PBEsol predicts that B2 Ba1 O6 Th1 (R$\bar{3}$, rhombohedral) has a shear modulus of 28 GPa and a modulus of elasticity of 76 GPa.
r2SCAN predicts that Al2 In1 Zr1 (I4/mmm, tetragonal) has a volume per atom of 19.3 Å³/atom.
r2SCAN predicts that NbVO5 (Pnma) has a shear modulus of 31 GPa and a modulus of elasticity of 79 GPa.
r2SCAN gives Cd15 Ge8 P32 Pd1 Si8(103) surface (I$\bar{4}$, tetragonal) (remark: may be polar) a γ$_{surf}$ of 0.85 J/m^2.